DFT results

When the YRh₂Ge₂(001) surface (I4/mmm) (Ge-terminated, with 2 Rh beneath) is calculated with DFT (r2SCAN), the work function is 4.58 eV.

We ran DFT (r2SCAN) on a disordered solid solution of Mg₀.₆₃₃Pt₀.₃₆₇S (Fm3̄m) (remark: The cell didn't keep the structure that is given, since its atoms moved up to 2.1 Å from their sites and it was strained by 6%, so its values are those of a distorted form) and found that its mean lengths of the given structures bonds (Mg–S) is 2.90 Å and its mean lengths of the given structures bonds (Pt–S) is 2.71 Å.